Relaxed structures from a DFT study of interstitial H at the 90° Shockley partial in Si (Fd-3m)

They can include metastable forms and reference structures, such as a clean host or a free molecule. Learned potentials proposed many of the starting structures, and made any amorphous part.

The defect in the dipole's cell (HSi576, charge +1), relaxed in r2SCAN:
577
Lattice="18.8433 -18.9121 -0.0004 21.0148 18.9121 -0.0003 0 0 15.3992" pbc="T T T"
Si 16.456 -12.987 0.05
Si 23.082 -12.99 0.045
Si 18.672 -12.2 0.041
Si 25.255 -12.158 0.036
Si 11.93 -9.845 0.034
Si 14.17 -9.046 0.001
Si 9.706 -5.785 0.049
Si 30.721 5.803 0.046
Si 26.255 9.061 0.003
Si 21.785 9.854 -0.002
Si 28.494 9.861 0.035
Si 15.175 12.163 0.033
Si 21.755 12.214 0.041
Si 17.346 13 0.043
Si 21.006 -16.15 0.104
Si 16.555 -15.346 0.095
Si 7.475 -6.652 0.054
Si 9.695 -3.369 0.069
Si 31.818 -2.933 0.107
Si 5.067 -2.746 0.111
Si 35.358 2.76 0.108
Si 8.646 2.897 0.129
Si 30.737 3.386 0.063
Si 4.339 3.569 0.103
Si 32.952 6.668 0.052
Si 23.969 13.001 0.051
Si 17.248 15.352 0.098
Si 23.871 15.361 0.095
Si 19.423 16.163 0.103
Si 37.946 -0.392 0.194
Si 2.481 0.405 0.196
Si 4.738 -0.391 0.263
Si 35.687 0.403 0.254
Si 31.464 -0.639 0.442
Si 9.088 0.619 0.534
Si 29.196 -0.772 1.114
Si 11.358 0.628 1.423
Si 15.741 -0.396 1.689
Si 24.667 0.421 1.679
Si 26.373 -5.922 1.842
Si 26.426 -3.578 1.798
Si 13.148 -3.472 1.823
Si 19.897 -3.541 1.825
Si 28.657 -2.935 1.803
Si 15.448 -2.741 1.817
Si 22.135 -2.736 1.814
Si 22.407 -0.386 1.751
Si 18.003 0.396 1.751
Si 18.282 2.745 1.814
Si 24.964 2.762 1.822
Si 11.774 2.91 1.783
Si 27.263 3.487 1.825
Si 13.989 3.595 1.801
Si 20.517 3.553 1.826
Si 14.053 5.933 1.841
Si 15.294 -9.837 1.93
Si 21.947 -9.842 1.917
Si 28.52 -9.799 1.863
Si 17.526 -9.054 1.918
Si 24.144 -9.036 1.906
Si 30.742 -6.791 1.857
Si 17.558 -6.691 1.875
Si 24.165 -6.691 1.864
Si 13.085 -5.852 1.879
Si 19.792 -5.901 1.865
Si 20.629 5.912 1.866
Si 27.339 5.87 1.882
Si 16.258 6.701 1.864
Si 22.861 6.705 1.876
Si 9.685 6.797 1.859
Si 16.283 9.044 1.905
Si 22.897 9.068 1.918
Si 11.904 9.804 1.863
Si 18.478 9.853 1.916
Si 25.129 9.852 1.931
Si 17.695 -16.14 2.027
Si 19.892 -15.347 2.021
Si 13.09 -13.013 1.983
Si 19.786 -12.991 1.972
Si 15.319 -12.207 1.969
Si 21.984 -12.197 1.963
Si 10.815 -9.022 1.96
Si 10.827 -6.617 1.962
Si 32.923 -5.995 1.966
Si 6.318 -5.883 1.984
Si 32.873 -3.666 2.041
Si 6.245 -3.511 2.023
Si 34.995 -2.762 2.034
Si 8.466 -2.647 2.031
Si 31.954 2.663 2.026
Si 5.437 2.769 2.038
Si 34.18 3.526 2.021
Si 7.566 3.661 2.041
Si 7.507 5.992 1.967
Si 29.598 6.633 1.96
Si 29.61 9.038 1.96
Si 18.444 12.207 1.962
Si 25.107 12.222 1.97
Si 20.64 13.004 1.972
Si 20.536 15.36 2.02
Si 22.733 16.154 2.027
Si 1.411 -0.398 2.114
Si 39.017 0.412 2.111
Si 34.618 -0.416 2.203
Si 5.804 0.423 2.212
Si 8.085 -0.31 2.393
H 28.835 0.208 2.383
Si 32.33 0.323 2.368
Si 12.372 -0.304 3.418
Si 25.662 -0.41 3.61
Si 14.666 0.406 3.589
Si 16.55 -3.539 3.748
Si 23.191 -3.536 3.745
Si 18.811 -2.75 3.746
Si 25.417 -2.759 3.728
Si 12.024 -2.645 3.74
Si 19.078 -0.399 3.682
Si 21.332 0.412 3.683
Si 27.872 0.436 3.734
Si 14.996 2.748 3.717
Si 21.602 2.763 3.748
Si 17.218 3.539 3.742
Si 10.772 3.757 3.734
Si 18.637 -9.841 3.848
Si 25.225 -9.824 3.835
Si 27.422 -9.051 3.79
Si 20.852 -9.05 3.837
Si 14.197 -6.665 3.809
Si 20.881 -6.692 3.795
Si 27.425 -6.73 3.771
Si 29.646 -6.061 3.772
Si 16.452 -5.901 3.795
Si 23.096 -5.891 3.785
Si 29.671 -3.755 3.756
Si 28.379 2.748 3.787
Si 23.861 3.558 3.753
Si 17.323 5.895 3.784
Si 23.967 5.919 3.797
Si 10.779 6.062 3.772
Si 12.998 6.737 3.77
Si 19.537 6.701 3.795
Si 26.222 6.684 3.811
Si 13.003 9.057 3.79
Si 19.571 9.059 3.836
Si 15.201 9.829 3.836
Si 21.785 9.854 3.848
Si 16.555 -15.346 3.943
Si 16.455 -12.987 3.9
Si 23.082 -12.991 3.895
Si 18.671 -12.201 3.891
Si 25.255 -12.158 3.886
Si 11.93 -9.844 3.885
Si 14.169 -9.046 3.851
Si 7.475 -6.652 3.904
Si 9.706 -5.785 3.898
Si 9.695 -3.369 3.919
Si 30.737 3.39 3.928
Si 30.718 5.807 3.9
Si 32.951 6.669 3.904
Si 26.255 9.064 3.851
Si 28.494 9.862 3.884
Si 15.175 12.161 3.886
Si 21.755 12.214 3.891
Si 17.345 13 3.893
Si 23.969 13.001 3.9
Si 23.871 15.361 3.945
Si 21.006 -16.15 3.954
Si 31.792 -2.889 3.975
Si 5.067 -2.746 3.961
Si 37.944 -0.393 4.04
Si 2.481 0.405 4.045
Si 35.358 2.76 3.958
Si 8.646 2.897 3.978
Si 4.339 3.569 3.953
Si 17.248 15.352 3.951
Si 19.423 16.163 3.953
Si 4.738 -0.391 4.113
Si 35.685 0.404 4.104
Si 31.334 -0.611 4.359
Si 9.089 0.619 4.383
Si 29.092 -0.646 5.333
Si 11.359 0.628 5.273
Si 15.741 -0.396 5.538
Si 28.64 -2.924 5.647
Si 22.388 -0.385 5.611
Si 18.003 0.396 5.601
Si 24.64 0.422 5.575
Si 11.775 2.91 5.633
Si 28.52 -9.799 5.713
Si 30.742 -6.792 5.709
Si 17.558 -6.691 5.725
Si 24.161 -6.697 5.715
Si 13.085 -5.852 5.729
Si 19.791 -5.901 5.716
Si 26.368 -5.933 5.693
Si 26.424 -3.595 5.662
Si 13.148 -3.472 5.673
Si 19.895 -3.542 5.676
Si 15.448 -2.741 5.667
Si 22.131 -2.736 5.668
Si 18.282 2.744 5.664
Si 24.955 2.767 5.679
Si 27.245 3.527 5.72
Si 13.989 3.595 5.651
Si 20.517 3.553 5.677
Si 14.053 5.933 5.69
Si 20.628 5.912 5.716
Si 27.33 5.899 5.745
Si 16.259 6.701 5.714
Si 22.86 6.706 5.727
Si 9.685 6.797 5.708
Si 11.905 9.804 5.713
Si 13.092 -13.012 5.834
Si 19.785 -12.993 5.822
Si 15.319 -12.206 5.819
Si 21.983 -12.199 5.813
Si 15.294 -9.836 5.78
Si 21.945 -9.845 5.767
Si 17.526 -9.054 5.768
Si 10.815 -9.02 5.811
Si 24.142 -9.04 5.756
Si 10.827 -6.616 5.812
Si 32.92 -5.987 5.813
Si 6.319 -5.883 5.834
Si 7.507 5.992 5.817
Si 29.596 6.638 5.815
Si 16.284 9.044 5.755
Si 29.61 9.042 5.812
Si 22.898 9.068 5.768
Si 18.478 9.853 5.766
Si 25.129 9.852 5.782
Si 18.444 12.208 5.812
Si 25.107 12.222 5.819
Si 20.641 13.004 5.821
Si 17.694 -16.141 5.876
Si 19.891 -15.348 5.87
Si 32.867 -3.655 5.889
Si 6.246 -3.511 5.872
Si 34.993 -2.759 5.885
Si 8.466 -2.647 5.88
Si 31.963 2.663 5.885
Si 5.437 2.769 5.888
Si 34.184 3.528 5.871
Si 7.566 3.661 5.891
Si 20.537 15.36 5.87
Si 22.733 16.154 5.877
Si 1.409 -0.398 5.963
Si 39.014 0.411 5.959
Si 34.62 -0.414 6.051
Si 5.806 0.423 6.061
Si 8.085 -0.31 6.243
Si 32.338 0.322 6.223
Si 12.372 -0.304 7.268
Si 28.036 0.324 7.294
Si 25.745 -0.399 7.45
Si 14.666 0.406 7.439
Si 19.072 -0.399 7.535
Si 21.323 0.414 7.543
Si 27.422 -9.053 7.64
Si 20.882 -6.69 7.645
Si 27.426 -6.734 7.622
Si 29.646 -6.062 7.622
Si 16.452 -5.901 7.645
Si 23.097 -5.888 7.635
Si 29.657 -3.759 7.593
Si 16.549 -3.539 7.599
Si 23.197 -3.532 7.596
Si 18.81 -2.751 7.598
Si 25.418 -2.741 7.575
Si 12.024 -2.645 7.59
Si 14.995 2.749 7.567
Si 28.4 2.666 7.603
Si 21.599 2.764 7.601
Si 17.218 3.538 7.592
Si 23.857 3.559 7.611
Si 10.772 3.757 7.583
Si 17.324 5.894 7.633
Si 23.965 5.921 7.65
Si 10.779 6.062 7.621
Si 12.998 6.737 7.62
Si 19.537 6.7 7.645
Si 13.003 9.057 7.64
Si 16.456 -12.987 7.749
Si 23.082 -12.992 7.744
Si 18.672 -12.2 7.741
Si 25.255 -12.159 7.736
Si 11.93 -9.844 7.735
Si 18.638 -9.841 7.698
Si 25.225 -9.826 7.686
Si 14.17 -9.046 7.701
Si 20.853 -9.049 7.687
Si 14.197 -6.665 7.659
Si 9.706 -5.784 7.749
Si 26.216 6.695 7.674
Si 19.572 9.058 7.686
Si 26.252 9.072 7.707
Si 15.2 9.831 7.684
Si 21.786 9.854 7.698
Si 28.494 9.864 7.736
Si 15.173 12.165 7.732
Si 21.756 12.213 7.74
Si 17.345 13.001 7.742
Si 21.006 -16.151 7.803
Si 16.557 -15.346 7.793
Si 7.475 -6.65 7.754
Si 9.695 -3.368 7.769
Si 31.781 -2.89 7.822
Si 5.068 -2.746 7.81
Si 35.361 2.76 7.808
Si 8.646 2.897 7.828
Si 30.731 3.388 7.771
Si 4.339 3.568 7.802
Si 30.719 5.804 7.75
Si 32.951 6.669 7.753
Si 23.97 13.001 7.75
Si 17.248 15.353 7.799
Si 23.873 15.36 7.794
Si 19.423 16.163 7.802
Si 37.946 -0.393 7.89
Si 2.482 0.405 7.893
Si 4.739 -0.391 7.961
Si 35.688 0.404 7.952
Si 31.337 -0.61 8.215
Si 9.089 0.619 8.233
Si 29.072 -0.623 9.125
Si 11.358 0.628 9.123
Si 15.739 -0.396 9.39
Si 24.668 0.41 9.396
Si 26.37 -5.927 9.541
Si 26.433 -3.588 9.504
Si 13.147 -3.472 9.523
Si 19.897 -3.541 9.526
Si 28.648 -2.903 9.485
Si 15.447 -2.741 9.518
Si 22.133 -2.734 9.517
Si 22.407 -0.385 9.454
Si 18 0.396 9.454
Si 18.281 2.745 9.515
Si 24.97 2.755 9.521
Si 11.774 2.91 9.483
Si 27.27 3.491 9.533
Si 13.989 3.595 9.501
Si 20.515 3.554 9.529
Si 14.053 5.933 9.54
Si 15.295 -9.836 9.63
Si 21.946 -9.844 9.617
Si 28.521 -9.8 9.563
Si 17.527 -9.053 9.617
Si 24.142 -9.038 9.605
Si 30.742 -6.794 9.558
Si 17.558 -6.69 9.575
Si 24.164 -6.695 9.564
Si 13.085 -5.852 9.579
Si 19.791 -5.9 9.565
Si 20.627 5.913 9.567
Si 27.338 5.872 9.584
Si 16.259 6.7 9.562
Si 22.859 6.707 9.579
Si 9.685 6.796 9.558
Si 16.284 9.043 9.602
Si 22.897 9.069 9.62
Si 11.905 9.803 9.563
Si 18.479 9.853 9.615
Si 25.127 9.855 9.636
Si 17.697 -16.14 9.725
Si 19.893 -15.347 9.72
Si 13.093 -13.012 9.683
Si 19.786 -12.992 9.671
Si 15.32 -12.206 9.669
Si 21.984 -12.198 9.663
Si 10.815 -9.021 9.661
Si 10.827 -6.617 9.662
Si 32.92 -5.987 9.661
Si 6.318 -5.883 9.685
Si 32.865 -3.655 9.731
Si 6.245 -3.511 9.723
Si 34.992 -2.76 9.732
Si 8.466 -2.647 9.73
Si 31.963 2.662 9.727
Si 5.436 2.769 9.738
Si 34.184 3.528 9.719
Si 7.566 3.66 9.741
Si 7.507 5.991 9.667
Si 29.596 6.636 9.662
Si 29.61 9.04 9.661
Si 18.445 12.207 9.659
Si 25.106 12.225 9.672
Si 20.642 13.004 9.67
Si 20.539 15.359 9.717
Si 22.735 16.154 9.726
Si 1.414 -0.398 9.81
Si 39.023 0.413 9.805
Si 34.626 -0.413 9.901
Si 5.804 0.423 9.911
Si 8.084 -0.31 10.093
Si 32.346 0.323 10.07
Si 12.371 -0.304 11.118
Si 28.042 0.321 11.099
Si 25.751 -0.396 11.289
Si 14.665 0.406 11.29
Si 29.657 -3.754 11.431
Si 16.55 -3.538 11.449
Si 23.202 -3.53 11.443
Si 18.811 -2.75 11.447
Si 25.424 -2.739 11.418
Si 12.024 -2.645 11.44
Si 19.078 -0.399 11.383
Si 21.333 0.412 11.384
Si 14.995 2.749 11.418
Si 28.401 2.659 11.444
Si 21.606 2.762 11.448
Si 17.216 3.539 11.443
Si 10.772 3.757 11.434
Si 18.639 -9.84 11.547
Si 25.225 -9.825 11.535
Si 27.422 -9.052 11.489
Si 20.854 -9.048 11.536
Si 14.198 -6.665 11.509
Si 20.884 -6.689 11.495
Si 27.426 -6.732 11.469
Si 29.646 -6.058 11.469
Si 16.452 -5.901 11.495
Si 23.098 -5.886 11.483
Si 23.867 3.553 11.451
Si 17.323 5.895 11.484
Si 23.969 5.916 11.497
Si 10.778 6.062 11.472
Si 12.998 6.737 11.47
Si 19.536 6.701 11.496
Si 26.223 6.68 11.513
Si 13.003 9.057 11.49
Si 19.571 9.059 11.536
Si 15.202 9.827 11.531
Si 21.785 9.854 11.549
Si 16.559 -15.344 11.642
Si 16.458 -12.985 11.599
Si 23.082 -12.991 11.594
Si 18.673 -12.199 11.59
Si 25.255 -12.159 11.586
Si 11.931 -9.844 11.584
Si 14.17 -9.045 11.551
Si 7.475 -6.651 11.604
Si 9.706 -5.785 11.599
Si 9.695 -3.369 11.619
Si 30.731 3.386 11.614
Si 30.72 5.802 11.597
Si 32.951 6.669 11.602
Si 26.255 9.062 11.554
Si 28.494 9.862 11.585
Si 15.178 12.158 11.576
Si 21.755 12.214 11.591
Si 17.347 12.998 11.59
Si 23.969 13.002 11.602
Si 17.253 15.35 11.642
Si 23.871 15.362 11.645
Si 19.427 16.162 11.649
Si 21.006 -16.15 11.654
Si 31.784 -2.894 11.667
Si 5.067 -2.746 11.661
Si 37.959 -0.392 11.735
Si 2.48 0.405 11.745
Si 35.364 2.762 11.654
Si 8.645 2.897 11.678
Si 4.339 3.569 11.653
Si 4.737 -0.39 11.813
Si 35.709 0.408 11.79
Si 31.343 -0.614 12.053
Si 9.088 0.619 12.084
Si 29.07 -0.625 12.932
Si 11.358 0.628 12.973
Si 15.742 -0.396 13.239
Si 24.67 0.411 13.236
Si 26.436 -3.588 13.348
Si 28.652 -2.902 13.328
Si 22.41 -0.385 13.301
Si 18.003 0.396 13.301
Si 11.774 2.91 13.333
Si 28.52 -9.799 13.412
Si 30.743 -6.79 13.404
Si 17.559 -6.69 13.424
Si 24.164 -6.694 13.412
Si 13.085 -5.852 13.429
Si 19.792 -5.899 13.415
Si 26.37 -5.926 13.389
Si 13.148 -3.472 13.373
Si 19.899 -3.541 13.375
Si 15.448 -2.741 13.367
Si 22.135 -2.734 13.363
Si 18.283 2.745 13.364
Si 24.971 2.755 13.37
Si 27.272 3.486 13.377
Si 13.988 3.595 13.351
Si 20.518 3.553 13.376
Si 14.052 5.933 13.391
Si 20.629 5.912 13.416
Si 27.339 5.868 13.433
Si 16.258 6.702 13.413
Si 22.861 6.704 13.426
Si 9.685 6.797 13.408
Si 11.904 9.805 13.413
Si 13.095 -13.01 13.531
Si 19.786 -12.992 13.522
Si 15.322 -12.205 13.518
Si 21.984 -12.198 13.513
Si 15.295 -9.835 13.48
Si 21.947 -9.843 13.466
Si 17.527 -9.052 13.467
Si 10.815 -9.022 13.51
Si 24.143 -9.038 13.455
Si 10.827 -6.617 13.511
Si 32.927 -6 13.505
Si 6.318 -5.884 13.534
Si 7.506 5.992 13.517
Si 29.597 6.634 13.509
Si 16.283 9.045 13.454
Si 29.61 9.039 13.51
Si 22.898 9.067 13.468
Si 18.478 9.854 13.466
Si 25.129 9.851 13.482
Si 18.444 12.207 13.511
Si 25.107 12.222 13.52
Si 20.64 13.005 13.521
Si 17.694 -16.14 13.576
Si 19.892 -15.347 13.571
Si 32.883 -3.673 13.563
Si 6.245 -3.511 13.573
Si 35.003 -2.763 13.576
Si 8.465 -2.647 13.58
Si 31.969 2.669 13.569
Si 5.437 2.77 13.588
Si 34.189 3.532 13.567
Si 7.566 3.661 13.591
Si 20.536 15.361 13.569
Si 22.733 16.155 13.577
Si 1.41 -0.398 13.665
Si 34.655 -0.413 13.732
Si 39.016 0.412 13.661
Si 5.804 0.423 13.762
Si 8.084 -0.31 13.943
Si 32.392 0.334 13.873
Si 28.023 0.341 14.889
Si 12.372 -0.304 14.967
Si 25.743 -0.399 15.136
Si 14.666 0.405 15.138
Si 19.079 -0.399 15.232
Si 21.334 0.412 15.231
Si 27.423 -9.05 15.34
Si 20.884 -6.69 15.344
Si 27.424 -6.729 15.319
Si 29.646 -6.061 15.319
Si 16.452 -5.901 15.344
Si 23.099 -5.887 15.333
Si 29.669 -3.753 15.276
Si 16.55 -3.538 15.298
Si 23.199 -3.531 15.291
Si 18.812 -2.75 15.295
Si 25.422 -2.741 15.261
Si 12.024 -2.645 15.29
Si 14.996 2.748 15.267
Si 28.409 2.666 15.296
Si 21.604 2.762 15.297
Si 17.218 3.539 15.292
Si 23.865 3.555 15.297
Si 10.772 3.757 15.283
Si 17.323 5.895 15.333
Si 23.969 5.917 15.346
Si 10.779 6.062 15.321
Si 12.998 6.738 15.32
Si 19.537 6.701 15.345
Si 13.003 9.058 15.339
Si 18.638 -9.84 15.397
Si 25.225 -9.824 15.385
Si 20.853 -9.048 15.386
Si 14.198 -6.665 15.358
Si 26.223 6.68 15.36
Si 19.571 9.059 15.386
Si 15.2 9.83 15.384
